First-principles data

Task: estimate the ωB97M-V//ωB97X-D3(BJ) result for gaseous OAc⁺ (rearranged, cation of: the neutral radical of the acetato ligand).
Answer: spin multiplicity of the lowest electronic state 1

Task: estimate the r2SCAN meta-GGA result for an O atom (bonded to 2 In, 1 Ga and 1 Zn; to 1 In, 1 Ga and 1 Zn without the defect; 2.95 Å from the defect) at an O vacancy holding one H (charge +1; as H on metal; the missing O was bonded to 1 In and 2 Ga; nearest metals Ga at 1.8 Å, Ga at 2.0 Å, In at 2.5 Å, In at 3.2 Å and Zn at 3.2 Å) in amorphous InGaZnO4 (cooled at 270 K/ps) (remark: not checked against measurements; a learned potential made the glass; includes a lasting rearrangement of the glass; without the cell's charged background, about 0.2 eV higher per unit of positive charge; with the core hole its sign may differ).
Answer: ΔEB(O 1s, initial state) with respect to the pristine-film O average 0.78 eV and O 1s BE shift (initial state only, same atom, defective minus pristine) 0.68 eV

Q: What does ωB97X-D3(BJ) give for the transition state of the gas-phase reaction Zr(N(CH3)2)4 + Si(NH2)4 → Zr(NHSi(NH2)3)(N(CH3)2)3 + HN(CH3)2 (singlet path; second reactant: a molecular model of an amino group; surface modeled: silicon nitride) (remark: another of the model's groups binds in the highest saddle, which may lie too low)?
A: The H-N distance (forming bond) is 1.41 Å and the MBO of the forming H–N bond is 0.32.

Task: estimate the B2GP-PLYP-D3(BJ)//ωB97X-D3(BJ) result for gaseous SH⁺ (triplet, cation of: sulfanyl radical) (remark: the singlet is spin-contaminated, so the true gap is probably about twice this).
Answer: singlet–triplet electronic energy gap (ES − ET) 0.50 eV

Q: What does r²SCAN+rVV10 give for rearranged NH2/NH-terminated amorphous Si3N4 after adsorption of 0.9 HF/nm² (1.16 nm² supercell) (remark: a rebuilt layer, which a real surface needn't reach; one patch of a glass that a learned potential made)?
A: The avg. Bader partial charge, added F on 1 Si is -0.88 e and the average F-Si distance for added F with 1 bonded Si neighbors is 1.598 Å.

Q: What does ωB97X-D3(BJ) give for gaseous Hf(SiMe3)Cl3 (name: trichloro(trimethylsilyl)hafnium)?
A: The zero-point vibrational energy is 3.138 eV.

Task: estimate the ωB97M-V/SMD//B3LYP-D4 result for the aqueous cleavage of the Si-N bond of Si(NH2)3-N(CH3)SiH3 (a cluster model of SiCN) by F⁻ (3 further explicit waters, etchant at 1 mol/L, associative path) (remark: this method missed its lab check).
Answer: electronic energy of the post-reaction complex with respect to the separated reactants -68.1 kJ mol⁻¹

Q: What does RPBE-D3//r²SCAN+rVV10 give for MoOCl4 on Si(100)(2×1) with a single OH and a single H on each dimer, the OH groups aligned on one side of the row (coverage 0.85 per nm², reacted: split into MoCl4 (on O) and O (on Si), 1 Mo-O bond opened) (remark: not checked against measurements; other products may be lower)?
A: The E_ads for reactive adsorption from the gas phase (negative if exothermic) is -2.16 eV.

Q: What does r²SCAN+rVV10 give for the reaction O-H* + Ru(EtCp)(dmpd) → O-Ru(EtCp)* + Hdmpd (first ligand exchange; dmpd = 2,4-dimethylpentadienyl) on monoclinic HfO2(-111) with hydroxyl coverages of 2.3 OH/nm² (terminal) and 2.3 OH/nm² (bridging) (1.31 nm² supercell) (remark: this method missed its lab check on barriers; the saddle may be that of another motion)?
A: The activation energy with respect to the adsorbed reactant is 1.34 eV, the apparent barrier referenced to separated reactants is 0.23 eV, the Ea,rev (from adsorbed products) is 0.78 eV and the effective energy barrier including the desorption step (largest climb from any state to any later state) is 2.34 eV.

Q: What does r2SCAN meta-GGA give for O diffusion along the coincidence interface of Cu(111) with Ta-terminated WC-type TaN(0001) (coincidence-site match of 4:3 surface cells, θ = 30°, TaN strain -0.6%, -0.6%) (remark: this method missed its lab check; an idealized interface)?
A: The segregation energy from the energetically most favorable site in bulk copper (negative if exothermic) is -2.80 eV.

Task: estimate the r²SCAN on r²SCAN+rVV10 geometries result for Nb impurity replacing Zr at the 180° DW on (010) in the polar o-phase (Pca2_1) of ZrO2 (Pbca-type wall (tetragonal X2⁻ mode changes sign, polar layers in register), net charge +1, defect at fractional position (0, 0, 0) of the nonpolar parent, wall area 54 Å² per defect) (remark: not checked against measurements; uncorrected for its images' field, which can attract the wall).
Answer: trapping energy of the defect at the domain wall, positive if attractive -0.007 eV and abs(E_domain 1 − E_domain 2) of the defect 0.001 eV

Q: What does RPBE//rev-vdW-DF2 give for the reaction CN* → C* + N* on Si-terminated PtSi(011) (axes b < a < c) (remark: not checked against measurements; the surface itself rearranges)?
A: The reaction energy relative to isolated adsorbed species, without coadsorbate interactions is 2.86 eV.